crystal  symmetry  system  theory  remark  result
wurtzite GaN  P63mc  interstitial O, charge 0, Cs symmetry, local vibrational mode: the 3rd highest of 3, in a phonon gap  PBEsol at r2SCAN's lattice  its lab check passed, but had no case like this  harmonic frequency 374 cm⁻¹
gaseous GeMe2I2  -  name: diiododimethylgermane  ωB97M-V//ωB97X-D3(BJ)  -  I 5p contribution to the orbital occupied by the extra electron at the optimized anion geometry 40 %; Ge 4p contribution to the orbital occupied by the extra electron at the optimized anion geometry 27 %; Ge 4s contribution to the orbital occupied by the extra electron at the optimized anion geometry 20 %; C 2p contribution to the orbital occupied by the extra electron at the optimized anion geometry 7 %; √⟨r²⟩ of the excess-electron orbital at the anion's equilibrium structure 2.6 Å
an adatom of O on the Se face on free-standing monolayer MoSSe (Janus 2H)  -  -  r2SCAN+rVV10  not checked against measurements  binding energy of the free neutral atom to the sheet (positive if bound) 2.50 eV
cleavage of hydrogen from surface-bound CH₂C(CH₂)NH, with CH₂C(CH₂)N and H both staying adsorbed, on CoSi₂(111) terminated by silicon  -  -  harmonic transition-state theory on optB88-vdW//rev-vdW-DF2  the same calculation in rev-vdW-DF2 missed its lab check on barriers  log10 k_fwd (s⁻¹) at 200 °C 3.7; log10 k_fwd (s⁻¹) at 300 °C 5.3; log10 k_fwd (s⁻¹) at 400 °C 6.4; log10 of the site-normalized backward rate constant in s⁻¹ at unit coverages, 300 °C 5.6
polar dissociation of an isolated HNSi molecule to SiN⁺ and H⁻ by electron impact  -  parent molecule: iminosilylene  B2GP-PLYP-D3(BJ)//ωB97X-D3(BJ)  not checked against measurements  thermochemical reaction threshold ΔE(0 K) 14.86 eV
amorphous Ga-Zn mixed oxide with a molar Ga-to-Zn ratio of 1:1  -  O atom (bonded to 2 Ga and 2 Zn; 2.91 Å from the defect) at interstitial H (charge -1; as a hydroxyl; nearest metals Zn at 2.3 Å, Ga at 2.3 Å, Ga at 2.5 Å, Ga at 3.2 Å and Zn at 3.3 Å)  DFT-r2SCAN  such values missed their lab check; a learned potential made the glass; it may ionize in a larger cell; metals trap two of the electrons, and in HSE06 such forms are almost never as stable as charge +1; includes a lasting rearrangement of the glass  C_Q (e²qQ/h) of ¹⁷O -1.52 MHz; EFG asymmetry parameter η 0.21
solid C4H16B2N2 (SMILES C[N+]1(C)[BH2-][N+](C)(C)[BH2-]1)  -  molecular crystal, space group P-1, 1 formula unit per primitive cell  rev-vdW-DF2  -  crystal density 0.995 g cm⁻³; lowest zone-center optical phonon frequency 58 cm⁻¹
a-InGaZnO₄ cooled at a rate of 3 × 10¹² K/s  -  Zn atom (neighbours O at 1.96, 2.09 and 2.18 Å; H at 1.54 Å; nearest metal Ga at 3.07 Å; 1.54 Å from the defect) at interstitial H (charge -1; as H on metal; nearest metals Zn at 1.5 Å, Ga at 2.5 Å, Ga at 2.7 Å, In at 2.9 Å and Ga at 3.0 Å)  HSE06 ΔSCF on r2SCAN geometries  not checked against measurements; a learned potential made the glass; usually not the lowest form at this charge; includes a lasting rearrangement of the glass; without the cell's charged background, about 0.2 eV higher per unit of positive charge  Zn 2p chemical shift in binding energy, referenced to the average of all Zn sites in the defect-free film -0.01 eV
all-(111) fcc Ir/rock-salt TiN/fcc Ir junction with 7 atomic planes of Ti-terminated TiN  -  films in order from the bottom, supercell of 16/13/16 surface cells, strained ≤ 0.5% to match, close-packed rows of each film at 14° then 14° to those of the film below, lower and upper leads as twin variants  r2SCAN + Landauer transport  this method missed its lab check on sharp joins of pure metals; an idealized interface  area-specific resistance 1.80 fΩ m²; mean reflection coefficient for electrons 77.2 %; Landauer–Büttiker conductance per unit area 0.4279 ×10¹⁵ S/m²
gaseous ScHEt2⁺  -  doublet, cation of: diethylhydridoscandium  ωB97X-D3(BJ)  -  lowest Hirshfeld spin population on one ethyl ligand 0.00; highest Hirshfeld spin population on one ethyl ligand 0.86
amorphous In-Zn mixed oxide with a molar In-to-Zn ratio of 1:3  -  O atom (bonded to 1 In and 3 Zn; 3.09 Å from the defect) at interstitial H (charge -1; as H on metal; nearest metals Zn at 1.6 Å, Zn at 1.9 Å, In at 2.7 Å, Zn at 2.9 Å and Zn at 2.9 Å)  HSE06 on r2SCAN geometries  such values missed their lab check; a learned potential made the glass; usually not the lowest form at this charge; includes a lasting rearrangement of the glass  C_Q (e²qQ/h) of ¹⁷O 1.06 MHz
adsorbed SiH₂F on W(110)  -  -  rev-vdW-DF2  -  net atoms-in-molecules (AIM) charge of the adsorbate -0.57 e; ΔΦ upon adsorption (1 adsorbate per 1.14 nm²) 0.22 eV; highest-frequency harmonic mode of the adsorbate 1588 cm⁻¹
adsorbed CH₃N(C)CH₂CNCH₂ on Ni(111)  -  -  r2SCAN+rVV10//rev-vdW-DF2  the same calculation in rev-vdW-DF2 missed its lab check  E_form (ref. CH₄(g), NH₃(g), H₂(g)) 6.90 eV
CH₂CHO* → CH₂CO* + H* on Ir(111)  -  -  harmonic transition-state theory on rev-vdW-DF2  this method missed its lab check on barriers  log10 k_fwd (s⁻¹) at 200 °C 12.0; log10 k_fwd (s⁻¹) at 300 °C 12.1; log10 k_fwd (s⁻¹) at 400 °C 12.2; log10 of the site-normalized backward rate constant in s⁻¹ at unit coverages, 300 °C 8.2
ScAl₃  -  A step (close-packed, with a square microfacet) on the (111) surface, L12 structure, unreconstructed, one layer high, from the vicinal (112) surface with terraces 6.7 Å wide, lowest-energy edge termination in PBEsol at midway chemical potentials, whose least coordinated atom is Sc with 7 neighbours, with 0.33 more Sc atoms per period than the crystal and its terraces would have, for the Al atom with 7 neighbours within 3.46 Å  DFT-PBEsol  -  outward displacement from the bulk position normal to the vicinal surface -0.02 Å; average bond length change relative to bulk -1.6 %
the reaction cyclo[CH(SiI3)CHCHCHCH]* → (Cp)* + SiI3* on Ru/Si-terminated CsCl-type RuSi(110)  -  -  optB88-vdW//rev-vdW-DF2  not checked against measurements  reaction energy with each species adsorbed separately -1.42 eV